Compound; Symmetry; System; Method; Calculated minimum direct energy gap [eV]
HgMgTe2; R3m; -; GW (G0W0@PBEsol); 0.750
Cs2 F3 I1 Pd1; Amm2, orthorhombic; -; DFT-LDA; 1.086
Fe4 Ge3 Si3; C222, orthorhombic; -; TPSSh; 0.666
BaRhO6Br; P312; on the lattice of BaRhO6I; HSE; 1.801